Computed values

Formula & Space group & Theory & Cell volume per atom [Å³/atom] \\
\hline
C₂GeSi & P3m1, No. 156 & PET-MAD-S 1.6 (machine-learned potential) & 12 \\